Cd2InAl3O8 (cadmium indium aluminum oxide) (Cm), Au-for-Cd substitution (Au_Cd) (site 2 of 2), 1 in 4; HSE06; unit cell dimension b 3.181 angstrom; lattice parameter c 5.546 angstrom; lattice volume change on a per-atom basis -0.649 %